{"formula": "Zn2SnGeN4", "sg": "I-4", "case": "at 600 K", "xc": "r²SCAN", "cubic anharmonicity of the forces at classical thermal amplitudes as a percentage of the harmonic term": 21, "percentage contribution of four-phonon processes to the scattering of heat-carrying phonons": 9, "Wigner coherence term as a percentage of total κ_L": 1}